At the r2SCAN+rVV10 level, the reaction Si-O + HCl → Si-Cl + H-O of one molecule with one Si-O bond in low-k organosilicate glass (SiCOH) with a 1:3 CH3:Si ratio (Si₃₀C₁₀O₅₅H₃₀ supercell) (at one 1.63 Å bond picked for a low product, with the attacked Si bonded to 3 O and 1 C, and the leaving O to 2 Si at an angle of 151° to the bond, at the transition state) (remark: the glass is a bond-switching model) shows a net Bader charge of the silicon atom under attack of 3.03 e, an atoms-in-molecules (AIM) net charge of the leaving oxygen of -1.53 e, a Bader charge on the Cl atom of the molecule of -0.71 e and a net Bader charge on the transferring H of 0.65 e.
According to r2SCAN+rVV10, the reaction Si-O + H2O → Si-OH + H-O of one molecule with one Si-O bond in SiO₂ in non-crystalline form (before reaction, molecule next to a 1.63 Å scissile bond chosen as representative, where the attacked silicon has 4 O ligands and the leaving oxygen binds 2 Si at 126° to the bond) (remark: a learned potential made the glass) has a net Bader charge of the silicon atom under attack of 3.26 e, an atoms-in-molecules (AIM) net charge of the leaving oxygen of -1.63 e, a Bader charge on the O atom of the molecule of -1.25 e and a net Bader charge on the transferring H of 0.62 e.
At the r2SCAN+rVV10 level, the reaction Si-Si + HF → Si-F + H-Si of one molecule with one Si-Si bond in silicon-rich hydrogenated amorphous silicon nitride (SiN:H) with 13% H (modelled as Si52N56H16) (at one 2.6 Å bond picked for a low transition state, with the attacked Si bonded to 2 N and 2 Si, and the leaving Si to 1 N and 3 Si at angles of 109°, 112° and 126° to the bond, with the molecule beside it, before it reacts) (remark: the glass is a bond-switching model) shows a net Bader charge of the silicon atom under attack of 1.68 e, an atoms-in-molecules (AIM) net charge of the leaving silicon of 0.87 e, a Bader charge on the F atom of the molecule of -0.82 e and a net Bader charge on the transferring H of 0.72 e.
At the r2SCAN+rVV10 level, the reaction Si-H + HF → Si-F + H2 of one molecule with one Si-H bond in hydrogenated a-SiCN containing 21 atom % H (Si₄₆N₃₂C₂₆H₂₈ supercell) (at one 1.49 Å bond picked as typical, with the attacked Si bonded to H at 1.49, N at 1.87, C at 1.88 and C at 1.98 Å, and the leaving H to 1 Si, in the product) (remark: the glass is a bond-switching model) shows a net Bader charge of the silicon atom under attack of 2.92 e and a Bader charge on the F atom of the molecule of -0.87 e.
At the r2SCAN+rVV10 level, the reaction Si-O + H2O → Si-OH + H-O of one molecule with one Si-O bond in amorphous CaMgSi2O6 (at one 1.62 Å bond picked as typical, with the attacked Si bonded to 4 O, and the leaving O to 1 Si and 2 Ca at angles of 94° and 108° to the bond, in the product) (remark: a learned potential made the glass; other bonds change too) shows a net Bader charge of the silicon atom under attack of 3.21 e, an atoms-in-molecules (AIM) net charge of the leaving oxygen of -1.39 e, a Bader charge on the O atom of the molecule of -1.55 e and a net Bader charge on the transferring H of 0.62 e.
According to r2SCAN+rVV10, the reaction Si-CH3 + HCl → Si-Cl + CH4 of one molecule with one Si-CH3 bond in hydrogenated a-SiCN containing 39 atom % H (Si₃₆N₂₂C₂₈H₅₄ supercell) (at one 1.87 Å bond picked as typical, with the attacked Si bonded to 1 H and 3 C, and the leaving C to 3 H and 1 Si at angles of 105°, 113° and 114° to the bond, before the molecule comes) (remark: the glass is a bond-switching model) has a net Bader charge of the silicon atom under attack of 2.74 e and an atoms-in-molecules (AIM) net charge of the leaving carbon of -0.72 e.
At the r2SCAN+rVV10 level, the reaction Si-O + HF → Si-F + H-O of one molecule with one Si-O bond in a-SiOC (9 at.% C, H-free, Si₄₂C₁₀O₆₄ supercell) (molecule alongside, prior to cleavage of one 1.7 Å bond selected for a low saddle-point energy, between the attacked Si (bonded to 3 O, 1 C) and the leaving O (bonded to 2 Si, bond angle 125°)) (remark: the glass is a bond-switching model) shows a net Bader charge of the silicon atom under attack of 3.09 e, an atoms-in-molecules (AIM) net charge of the leaving oxygen of -1.61 e, a Bader charge on the F atom of the molecule of -0.79 e and a net Bader charge on the transferring H of 0.77 e.
At the r2SCAN+rVV10 level, the reaction Si-H + HCl → Si-Cl + H2 of one molecule with one Si-H bond in hydrogenated amorphous silicon carbide (SiC:H) with 42% H (modelled as Si40C44H60) (at one 1.51 Å bond picked as typical, with the attacked Si bonded to 1 H and 3 C, and the leaving H to 1 Si, in the product) (remark: the glass is a bond-switching model) shows a net Bader charge of the silicon atom under attack of 2.79 e and a Bader charge on the Cl atom of the molecule of -0.77 e.
According to r2SCAN+rVV10, the reaction Si-F + HCl → Si-Cl + HF of one molecule with one Si-F bond in amorphous Si₃₆F₈O₆₈ representing fluorosilicate glass (SiOF) with 7 at.% F (at one 1.58 Å bond picked as typical, with the attacked Si bonded to F at 1.58, O at 1.60, O at 1.60 and O at 1.62 Å, and the leaving F to 1 Si, with the molecule beside it, before it reacts) (remark: the glass is a bond-switching model) has a net Bader charge of the silicon atom under attack of 3.28 e, an atoms-in-molecules (AIM) net charge of the leaving fluorine of -0.84 e, a Bader charge on the Cl atom of the molecule of -0.32 e and a net Bader charge on the transferring H of 0.34 e.
At the r2SCAN+rVV10 level, the reaction Si-CH3 + H2 → Si-H + CH4 of one molecule with one Si-CH3 bond in organosilicate glass (SiCOH) with CH3/Si = 1 (Si₂₂C₂₂O₃₃H₆₆ model) (pre-reaction complex at one 1.86 Å Si–C bond chosen for a low-energy transition state, attacked Si bonded to 2 O and 2 C, leaving C bonded to 3 H and 1 Si at 110°, 111° and 112° to that bond) (remark: the glass is a bond-switching model) shows a net Bader charge of the silicon atom under attack of 3.05 e, an atoms-in-molecules (AIM) net charge of the leaving carbon of -0.76 e, a Bader charge on the attacking H atom of the molecule of 0.02 e and a net Bader charge on the transferring H of -0.02 e.
According to r2SCAN+rVV10, the reaction Si-O + HBr → Si-Br + H-O of one molecule with one Si-O bond in glassy phosphosilicate network of composition Si₃₂P₄O₇₄ with 0.125 P atoms per Si (before the reactant molecule is introduced, at a 1.62 Å bond chosen as representative, target Si bound to 4 O, leaving-group O shared by 2 Si with a bridging angle of 148°) (remark: the glass is a bond-switching model) has a net Bader charge of the silicon atom under attack of 3.28 e and an atoms-in-molecules (AIM) net charge of the leaving oxygen of -1.64 e.
According to r2SCAN+rVV10, the reaction Si-H + HF → Si-F + H2 of one molecule with one Si-H bond in a-SiN:H with 20 at.% H (Si₄₄N₆₂H₂₆ model) (at one 1.47 Å bond picked as typical, with the attacked Si bonded to H at 1.47, N at 1.72, N at 1.75 and N at 1.85 Å, and the leaving H to 1 Si, before the molecule comes) (remark: the glass is a bond-switching model) has a net Bader charge of the silicon atom under attack of 2.96 e and an atoms-in-molecules (AIM) net charge of the leaving hydrogen of -0.66 e.
At the r2SCAN+rVV10 level, the reaction Si-O + NH3 → Si-NH2 + H-O of one molecule with one Si-O bond in Si₂N₂O in non-crystalline form (product of attack on Si bonded to 1 O and 3 N at one representative 1.64 Å bond, displacing O bonded to 2 Si at 114° to that bond) (remark: a learned potential made the glass; other bonds change too; the attacked bond doesn't fully break) shows a net Bader charge of the silicon atom under attack of 3.12 e, an atoms-in-molecules (AIM) net charge of the leaving oxygen of -1.56 e, a Bader charge on the N atom of the molecule of -1.66 e and a net Bader charge on the transferring H of 0.68 e.
At the r2SCAN+rVV10 level, the reaction Si-O + HBr → Si-Br + H-O of one molecule with one Si-O bond in OSG (SiCOH) with a Si-CH₂-Si to Si-O-Si ratio of 1:3 (Si₃₂C₁₆O₄₈H₃₂ cell) (reacted configuration for one typical 1.62 Å bond, starting first shell of attacked Si: 4 O, of departing O: 2 Si, starting angle at O 136°) (remark: the glass is a bond-switching model; the attacked bond doesn't fully break) shows a net Bader charge of the silicon atom under attack of 3.14 e, an atoms-in-molecules (AIM) net charge of the leaving oxygen of -1.52 e, a Bader charge on the Br atom of the molecule of -0.68 e and a net Bader charge on the transferring H of 0.69 e.
According to r2SCAN+rVV10, the reaction Si-O + H2 → Si-H + H-O of one molecule with one Si-O bond in amorphous HfSiO4 (at one 1.59 Å bond picked for a low transition state, with the attacked Si bonded to 4 O, and the leaving O to 1 Si and 1 Hf at an angle of 103° to the bond, before the molecule comes) (remark: a learned potential made the glass) has a net Bader charge of the silicon atom under attack of 3.23 e and an atoms-in-molecules (AIM) net charge of the leaving oxygen of -1.45 e.
At the r2SCAN+rVV10 level, the reaction Si-O + HF → Si-F + H-O of one molecule with one Si-O bond in Zn₂SiO₄ in non-crystalline form (at one 1.65 Å bond picked for a low product, with the attacked Si bonded to 4 O, and the leaving O to 1 Si and 2 Zn at angles of 119° and 123° to the bond, before the molecule comes) (remark: a learned potential made the glass) shows a net Bader charge of the silicon atom under attack of 3.22 e and an atoms-in-molecules (AIM) net charge of the leaving oxygen of -1.48 e.